Simulation summary

We ran LC-ωPBE-D3(BJ)/SMD//B3LYP-D4 on the oxidation of the silicon model compound Si(SiH3)(OH)2–H at the Si–H bond with AcOOH in water (3 further explicit waters, etchant at 1 mol/L, multistep oxidation) (remark: this method missed its lab check) and found that its overall free-energy barrier ΔG‡ (25 °C, largest climb from the reactants or any earlier minimum) is 120.2 kJ/mol and its common logarithm of the transition-state theory (TST) rate per bond per second in 1 molar etchant at 25 °C is -8.3. We ran r2SCAN-D4/SMD//B3LYP-D4 on the aqueous cleavage of the Si-O bond of SiH2(OH)-OSiH3 (a cluster model of hydrogen silsesquioxane) by HF with H3O⁺ (3 further explicit waters, etchant at 1 mol/L, its parts already together, associative path) (remark: this method missed its lab check) and found that its overall free-energy barrier ΔG‡ (25 °C, largest climb from the reactants or any earlier minimum) is 56.8 kJ/mol and its base-10 logarithm of the per-bond Eyring rate in s⁻¹ at 25 °C and a pre-associated etchant concentration of 1 mol L⁻¹ is 2.8. We ran DLPNO-CCSD(T)/CBS//B3LYP-D4 plus ωB97M-V/SMD solvation on Si–Si bond oxidation in SiH2(SiH3)-SiH3 (Si cluster model) by aqueous ClO⁻ (3 further explicit waters, etchant at 1 mol/L, an alternative to the lowest path found, one-step oxidation) (remark: this method missed its lab check) and found that its overall free-energy barrier ΔG‡ (25 °C, largest climb from the reactants or any earlier minimum) is 60.5 kJ/mol. We ran ωB97M-V/SMD//B3LYP-D4 on the aqueous oxidation of the Si-P bond of SiH2(OH)-PH2 (a cluster model of phosphorus-doped silicon) by H2O2 (3 further explicit waters, etchant at 1 mol/L, multistep oxidation) (remark: this method missed its lab check; leaves out a competing branch in which the oxidant splits) and found that its overall free-energy barrier ΔG‡ (25 °C, largest climb from the reactants or any earlier minimum) is 106.1 kJ/mol, its common logarithm of the transition-state theory (TST) rate per bond per second in 1 molar etchant at 25 °C is -5.8 and its log k_2 (Eyring, per bond, k_2 in M⁻¹ s⁻¹, 25 °C, infinite dilution) is -5.8. We ran ωB97M-V/SMD//B3LYP-D4 on H3PO4-mediated Si–N bond hydrolysis in Si(CH3)(NH2)2–NHSiH3 (SiCN cluster model) in water (3 further explicit waters, etchant at 1 mol/L, an alternative to the lowest path found, associative path) (remark: this method missed its lab check; ωB97M-V's Si-N barriers are far below those from measured etch rates) and found that its overall free-energy barrier ΔG‡ (25 °C, largest climb from the reactants or any earlier minimum) is 44.9 kJ/mol. We ran ωB97M-V/SMD//B3LYP-D4 on the aqueous cleavage of the Si-Cl bond of Si(OH)3-Cl by water (3 further explicit waters, in pure water, an alternative to the lowest path found, direct path with no adduct) (remark: this method missed its lab check) and found that its overall free-energy barrier ΔG‡ (25 °C, largest climb from the reactants or any earlier minimum) is 41.9 kJ/mol. We ran PBE0-D3(BJ)/SMD//B3LYP-D4 on the aqueous cleavage of the Sn-O bond of Sn(CH3)(OH)2-OSn(OH)2CH3 (a cluster model of a tin-oxo resist) by two HF (3 further explicit waters, etchant at 1 mol/L, its parts already together, a path on which the metal first binds the new group) (remark: this method missed its lab check; the metal has fewer neighbors than in many solids, so may react far more easily than its film; the metal may hold too few waters; ωB97M-V's barriers on metals are below measured ones; forms with a further bridge, which can be much lower, were left out) and found that its overall free-energy barrier ΔG‡ (25 °C, largest climb from the reactants or any earlier minimum) is 32.5 kJ/mol and its base-10 logarithm of the per-bond Eyring rate in s⁻¹ at 25 °C and a pre-associated etchant concentration of 1 mol L⁻¹ is 7.1. We ran DLPNO-CCSD(T)/CBS//B3LYP-D4 plus ωB97M-V/SMD solvation on the aqueous oxidation of the Si-Si bond of Si(SiH3)2(OH)-SiH3 (a cluster model of silicon) by peracetic acid (3 further explicit waters, etchant at 1 mol/L, an alternative to the lowest path found, one-step oxidation) (remark: this method missed its lab check) and found that its overall free-energy barrier ΔG‡ (25 °C, largest climb from the reactants or any earlier minimum) is 102.0 kJ/mol.